DFT results

r2SCAN gives MnIrO4 [Cmmm, No. 65] a weight fraction released as O2 in the first step of 10.3 %.
r2SCAN predicts that cubic Laves phase HfFe2 has an average energy of a set of vacancies of 3.19 eV.
HSE06 gives Sr7CoTi6Ir2O24 [P1, No. 1] an electronic contribution to the dielectric constant of 5.66.
r²SCAN+rVV10 predicts that K2PbO2 [P-1, No. 2] has a shear modulus G of 14 GPa and an E-modulus of 36 GPa.